As4HgMgSn2 [I-4], Mn_Sn, 2b lattice site, (x, y, z) = (0, 0, 0.5), growth limit where this defect forms most easily by r2SCAN+rVV10 with HSE06 band edges (remark: further charges may be stable) -> defect formation energy of the 0 charge state for E_F at the valence band edge 1.65 eV, defect formation energy of the -1 charge state for E_F at the valence band edge 1.69 eV, defect formation energy of the -2 charge state for E_F at the valence band edge 2.36 eV